* adsorbate-free monoclinic HfO₂(001) surface, ordered monolayer of the amine C8H19N (R-NH2 → RNH2*, R = octyl): r2SCAN+rVV10 on rev-vdW-DF2 geometries (remark: not checked against measurements; a small difference, which magnifies errors; at one density or more, includes a rearrangement of the surface) ΔE per added molecule (2.53 → 3.79 molecules/nm², ΔE < 0 favorable) -1.9 eV
* clean Mo(110), inhibitor layer of aniline (bound by aniline → C6H6N* + ½ H2), 1.54 nm² supercell: rev-vdW-DF2//r2SCAN+rVV10 (remark: r2SCAN+rVV10 missed its lab check on layers' densities and losses) stepwise reaction energy per added molecule for a coverage increase from 0 to 0.7 molecules/nm² -3.06 eV, stepwise reaction energy per added molecule for a coverage increase from 0.7 to 1.3 molecules/nm² -2.68 eV, stepwise reaction energy per added molecule for a coverage increase from 1.3 to 2 molecules/nm² -2.81 eV, stepwise reaction energy per added molecule for a coverage increase from 2 to 2.6 molecules/nm² -2.52 eV
* amorphous Al2O3 with 7.2 OH per nm², inhibitor layer of isopropanol (bound by iPrOH + OH* → C3H7O* + H2O), 1.11 nm² cell: rev-vdW-DF2//r2SCAN+rVV10 (remark: r2SCAN+rVV10 missed its lab check on layers' densities and losses; one patch of a glass that a learned potential made; the slab has a lower form) stepwise reaction energy per added molecule for a coverage increase from 0 to 0.9 molecules/nm² -0.28 eV, stepwise reaction energy per added molecule for a coverage increase from 0.9 to 1.8 molecules/nm² -0.18 eV, stepwise reaction energy per added molecule for a coverage increase from 1.8 to 2.7 molecules/nm² -0.24 eV, stepwise reaction energy per added molecule for a coverage increase from 2.7 to 3.6 molecules/nm² -0.13 eV, stepwise reaction energy per added molecule for a coverage increase from 3.6 to 4.5 molecules/nm² 0.54 eV
* SiOCH, modeled as methylated amorphous SiO₂ with 2.8 Si-CH₃ and 1.4 OH per nm², inhibitor layer of acetylacetone (enol) (bound by Hacac + OH* → C5H7O2* + H2O), 1.45 nm² supercell: r2SCAN+rVV10 (remark: this method missed its lab check on layers' densities and losses; another form might fill its gaps; one patch of a glass that a learned potential made; the slab may have a lower form; this layer may not form) stepwise reaction energy per added molecule for a coverage increase from 0 to 0.7 molecules/nm² 0.00 eV, stepwise reaction energy per added molecule for a coverage increase from 0.7 to 1.4 molecules/nm² 1.34 eV
* clean W(110), ordered monolayer of the thiol C11H24OS (R-SH → RS* + ½ H2, R = 11-hydroxyundecyl): BEEF-vdW on rev-vdW-DF2 geometries (remark: not checked against measurements; a small difference, which magnifies errors) ΔE per added molecule (3.54 → 4.04 molecules/nm², ΔE < 0 favorable) -1.7 eV, ΔE per added molecule (4.04 → 4.72 molecules/nm², ΔE < 0 favorable) -3.2 eV
* clean Cu(111), inhibitor layer of aniline (bound by aniline → C6H6N* + ½ H2), 1.48 nm² supercell: RPBE//r2SCAN+rVV10 (remark: r2SCAN+rVV10 missed its lab check on layers' densities and losses) stepwise reaction energy per added molecule for a coverage increase from 4 to 4.7 molecules/nm² 2.21 eV
* clean Ru(0001), ordered monolayer of the carboxylic acid C12H24O2 (R-COOH → RCOO* + ½ H2, R = undecyl): BEEF-vdW on rev-vdW-DF2 geometries (remark: not checked against measurements; a small difference, which magnifies errors) ΔE per added molecule (3.97 → 4.54 molecules/nm², ΔE < 0 favorable) -1.8 eV, ΔE per added molecule (4.54 → 5.29 molecules/nm², ΔE < 0 favorable) -2.1 eV